Computed values

formula & space group & system & method & remark & result \\
\hline
dehydrated amorphous SiO₂ with 1.4 free OH groups per nm² and strained, exposed Si atoms & - & reaction Ge2H6 → GeH2(GeH3)* + H* (opening one of the surface's Si-O bonds), in-plane cell area 1.45 nm², pressure of the gas 10 Pa & transition-state theory on optB88-vdW//r²SCAN+rVV10 & r2SCAN+rVV10 missed its lab check on sticking probabilities; one patch of a glass that a learned potential made; the product can fall back, so it assumes a further step that takes 1 s; the slab has a lower form & log10 of the net rate per site in s⁻¹ at 150 °C, for this reaction in the absence of competing ones -1.1; log10 of the net rate per site in s⁻¹ at 250 °C, for this reaction in the absence of competing ones -2.9; log10 of the net rate per site in s⁻¹ at 350 °C, for this reaction in the absence of competing ones -4.5; log10 of the net rate per site in s⁻¹ at 450 °C, for this reaction in the absence of competing ones -5.6 \\
alpha-BeO & - & magnesium incorporated on the beryllium sublattice, at the chemical-potential limit giving the lowest formation energy, Δμ(Mg) = -4.85 eV, Δμ(Be) = -4.85 eV (elemental references) & r²SCAN with HSE06 band edges & not converged with the cell's size; not checked against measurements & formation energy at the VBM for charge state 0 1.37 eV; formation energy at the VBM for charge state -1 10.78 eV; formation energy at the VBM for charge state -2 19.78 eV; defect formation energy at mid-gap 1.37 eV \\
H interstitial in low-density amorphous InGaZnO₄ (4.75 g/cm³) & - & 168-atom model no. 7 & r2SCAN & a learned potential made the glass; not checked against measurements; the RPA puts such levels lower in energy & depth of the (+1/-1) level below the conduction band edge with each charge state at its most stable site and only the hydride counted at -1 -0.80 eV; EC − ε(+1/-1) with each charge state at its lowest-energy site -0.20 eV \\
MoF on the Mo/Si-terminated (110) surface of tetragonal MoSi₂ & - & - & r²SCAN+rVV10//rev-vdW-DF2 & the same calculation in rev-vdW-DF2 missed its lab check & ΔEf (vs. Mo(s), HF(g), H₂(g)) 0.05 eV \\
Si(110) surface with its remaining dangling bonds terminated by H & - & reaction SiHCl3(g) → SiHCl2* + Cl* (dissociative adsorption; SiHCl2 goes to the Ge atom and Cl to the Si atom) at two bonded surface atoms (bare Si and bare Ge), 1.25 nm² slab cell & HSE06-D3(BJ)//r²SCAN+rVV10 & not checked against measurements & adsorption energy prior to reaction, negative for binding -0.53 eV; E(product) − E(separated reactants) -2.33 eV \\
180° domain wall on (010) in ferroelectric orthorhombic Pca2_1 HfO₂ with Y substituted for Hf at the wall & - & with the tetragonal pattern reversed and the polar layers in register, which is locally Pbca, charge -1, defect at (0, 0, 0) of the non-polar parent's cell, one defect per 53 Å² of wall, wall moving with oxygen staying in its cation tetrahedron & LDA on r²SCAN+rVV10 geometries & not checked against measurements & DW migration barrier, defect-free, same wall area 1.975 eV \\
the reaction SiCl3* → SiCl2* + Cl* on Si-terminated IrSi(011) (axes b < a < c) & - & - & harmonic transition-state theory on RPBE//rev-vdW-DF2 & - & log₁₀ of the forward rate constant kf (s⁻¹) at 200 °C 12.1; log₁₀ of the forward rate constant kf (s⁻¹) at 300 °C 12.2; log₁₀ of the forward rate constant kf (s⁻¹) at 400 °C 12.3; common logarithm of the rate constant of the back reaction in s⁻¹ per site, at 300 °C and unit coverages 5.5 \\
cubic Mo & Im3̄m & under [221] uniaxial tensile stress & r2SCAN & - & ε_trans (⊥ load, ⊥ [11̄0]) at ε_axial = +1% -0.2 %; ε_trans (⊥ load, ⊥ [11̄0]) at ε_axial = +2.5% -0.6 %; ε_trans (⊥ load, ⊥ [11̄0]) at ε_axial = +5% -1.2 %; ε_trans (⊥ load, ⊥ [11̄0]) at ε_axial = +7.5% -1.9 %; ε_trans (⊥ load, ⊥ [11̄0]) at ε_axial = +10% -2.6 %; ε_trans (⊥ load, ⊥ [11̄0]) at ε_axial = +12.5% -3.4 % \\